Task: estimate the SevenNet-l3i5 (machine-learned potential) result for Lu2AlGaB8 (Amm2).
Answer: transverse speed of sound in a polycrystal 3.706 km/s and elastic Debye temperature 570.3 K

Task: estimate the DFT-PBEsol result for a (001)-oriented surface of valentinite (diantimony trioxide) (film thickness 8.1 Å).
Answer: mean distance to the nearest neighbour 2.007 Å, distance between the film's outermost nuclei 7.934 Å and shortest distance between two atoms 1.966 Å

Task: estimate the DFT-PBE result for a neutral Si vacancy in WSiC2 (R3m) (28-atom cell).
Answer: density of states within about 0.4 eV of the Fermi level 0.376 states/eV per atom

Task: estimate the PBE+D3(BJ) result for Ge substituting for Bi (next to 6 S) in Bi2Sb2S3Te3 (Cm) (1 in 6).
Answer: substitution energy 0.82 eV

Q: What does SCAN give for Ta_i^0 in tantalum tungsten molybdenum phosphide TaWMoP3 (P3m1, trigonal) (relative to the pure elements, supercell of 24 atoms) (remark: doubtful: it includes the strain energy of another functional's geometry)?
A: The formation energy is 6.47 eV.

Q: What does r2SCAN+D3(BJ) give for Sn4S7Te (P3m1)?
A: The density of states within about 0.4 eV of the Fermi level is 0.123 states/eV per atom.

Q: What does MACE-MPA-0 (machine-learned potential) give for Zn_i^0 in scandium zinc silicide ScZnSi (P-6m2, hexagonal) (relative to the pure elements, supercell of 36 atoms) (remark: doubtful: it relaxed to a cell whose proportions differ from the given one's by over 8%)?
A: The formation energy is 0.87 eV.

Q: What does DFT (LDA) give for AlGaO3 (R3c)?
A: The volume is 8.9 Å³/atom.

Task: estimate the revPBE result for the scandium titanium boride ScTiB4 (Immm, orthorhombic) (remark: doubtful: it includes the strain energy of another functional's geometry).
Answer: energy of mixing from TiB2 and ScB2 in the P6/mmm structure 14.46 meV/atom

Task: estimate the HSE03 result for a 2D sheet of MoW2S3Se3.
Answer: calculated band gap 2.11 eV

Task: estimate the DFT-r2SCAN result for the cadmium zinc oxide CdZn2O3 (R3, rhombohedral).
Answer: lattice constant a 5.817 Å and lattice constant c 16.29 Å

Q: What does DFT (LDA) give for a (111) film of LiAu3 (about 9 Å thick, with Al for the outermost Au)?
A: The density of states within about 0.2 eV of the Fermi level is 0.371 states/eV per atom.

Task: estimate the DFT-PBEsol result for Ti_Al in aluminum indium oxide AlInO3 (P63/mmc, hexagonal) (sublattice concentration 1/8) (remark: doubtful).
Answer: net spin moment of the cell 0.438 μB and largest spin moment on one atom 0.266 μB

Task: estimate the DFT (LDA) result for the (001) surface of PdCu3As2 (P-4m2) (17.7 Å film).
Answer: mean distance to the nearest neighbour 2.486 Å, distance between the film's outermost nuclei 15.52 Å and shortest distance between two atoms 2.369 Å

Task: estimate the revTPSS result for RbKS3 (Cmc21).
Answer: formation energy -0.86 eV/atom

Q: What does DFT-PBEsol give for a 4H-carborundum(10-10) slab (film thickness: 10.7 Å, termination: H)?
A: The distance between the film's outermost nuclei other than H is 9.747 Å and the shortest distance between two atoms other than H is 1.875 Å.